First-principles data

We ran DFT (r2SCAN) on InWNb₁₄ [P4/mmm] and found that its Nb 4d contribution to N(EF) in states per eV per Nb atom is 1.05, its W 5d contribution to N(EF) in states per eV per W atom is 0.65, its In 5s contribution to N(EF) in states per eV per In atom is 0.076 and its In 5p contribution to N(EF) in states per eV per In atom is 0.36. We ran DFT (r2SCAN) on Cu5Ag [Pmmm] and found that its Cu 3d contribution to N(EF) in states per eV per Cu atom is 0.096 and its Ag 4d contribution to N(EF) in states per eV per Ag atom is 0.049.